First-principles data

We ran r²SCAN on Ga2Al2GeO8 (C2/m) and found that its cV(298 K) is 0.561 J g⁻¹ K⁻¹. We ran r²SCAN on Cu1 Mg2 O8 P2 (P1̄) and found that its cV(298 K) is 0.698 J g⁻¹ K⁻¹. When Ba1 Ca1 Ge1 (Pnma) is calculated with r²SCAN, the cV(298 K) is 0.291 J g⁻¹ K⁻¹. We ran r²SCAN on Cu1 N4 Na2 O12 (P2₁/c) and found that its cV(298 K) is 0.847 J g⁻¹ K⁻¹. When Ca1 Cl1 Fe1 O2 (C2/m) is calculated with r2SCAN+U, the cV(298 K) is 0.631 J g⁻¹ K⁻¹. When CsAuF4 (Immm) is calculated with r²SCAN, the cV(298 K) is 0.319 J g⁻¹ K⁻¹. When Ba2 Cl2 Ni1 O10 Te4 (P1̄) is calculated with r2SCAN+U, the cV(298 K) is 0.361 J g⁻¹ K⁻¹. When Hf2Pd2GaSb (I-42d) is calculated with r²SCAN, the cV(298 K) is 0.188 J g⁻¹ K⁻¹. We ran r2SCAN+rVV10 on In1 S1 Se1 Y1 (R3m) and found that its cV(298 K) is 0.303 J g⁻¹ K⁻¹. We ran r²SCAN on C2 O6 Ti1 (P2₁/c) and found that its cV(298 K) is 0.785 J g⁻¹ K⁻¹. When BaDy2S4 (Pnma) is calculated with r2SCAN+rVV10, the cV(298 K) is 0.276 J g⁻¹ K⁻¹. We ran r²SCAN on Y3ReO7 (C2221) and found that its cV(298 K) is 0.382 J g⁻¹ K⁻¹. We ran r²SCAN on ErPO4 (I41/amd) and found that its cV(298 K) is 0.376 J g⁻¹ K⁻¹. When ordered Hf₀.₅Ti₀.₅S₃ (Pm) is calculated with r2SCAN+rVV10, the cV(298 K) is 0.418 J g⁻¹ K⁻¹. We ran r2SCAN+rVV10 on Ag1 Sc5 Te8 (F4̄3m) and found that its cV(298 K) is 0.248 J g⁻¹ K⁻¹. When CaFe2O4-type BaDy₂O₄ is calculated with r²SCAN, the cV(298 K) is 0.283 J g⁻¹ K⁻¹.